Computed values

At the ωB97M-V/SMD//B3LYP-D4 level, the first transition state in the aqueous oxidation of the Si-Si bond of SiH2(NH2)-SiH3 (a cluster model of silicon-rich nitride) by HO2⁻ (3 further explicit waters, etchant at 1 mol/L, multistep oxidation; at this point: Si-O forms) shows a Wiberg bond order between the central Si and the leaving Si of 0.97, a q$_{IAO}$(central Si) of 0.74 e and an intrinsic atomic orbital (IAO) charge of the departing silicon of 0.41 e. At the ωB97M-V/SMD//B3LYP-D4 level, the transition state in the aqueous cleavage of the Si-Si bond of SiH(SiH3)2-SiH3 (a cluster model of silicon) by water (4 further explicit waters, in pure water, direct path with no adduct; at this point: Si-O forms, Si-Si breaks and H transfer) shows a Wiberg bond order between the central Si and the leaving Si of 0.30, a q$_{IAO}$(central Si) of 0.54 e, an intrinsic atomic orbital (IAO) charge of the departing silicon of -0.16 e and a Si-O Wiberg bond order (forming bond) of 0.63. At the ωB97M-V/SMD//B3LYP-D4 level, the first transition state in the aqueous cleavage of the Si-Si bond of SiH3-SiH3 (a cluster model of silicon) by HF (2 further explicit waters, etchant at 1 mol/L, associative path; at this point: Si-F forms and 2 H transfers) shows a Wiberg bond order between the central Si and the leaving Si of 0.81, a q$_{IAO}$(central Si) of 0.70 e, an intrinsic atomic orbital (IAO) charge of the departing silicon of 0.19 e and a Si-F Wiberg bond order (forming bond) of 0.34. At the ωB97M-V/SMD//B3LYP-D4 level, the second intermediate in the aqueous oxidation of the Si-Si bond of SiF3-SiF3 (a cluster model of silicon) by HO2⁻ (3 further explicit waters, etchant at 1 mol/L, multistep oxidation; at this point: adduct) shows a Wiberg bond order between the central Si and the leaving Si of 0.75, a q$_{IAO}$(central Si) of 1.61 e and an intrinsic atomic orbital (IAO) charge of the departing silicon of 1.45 e.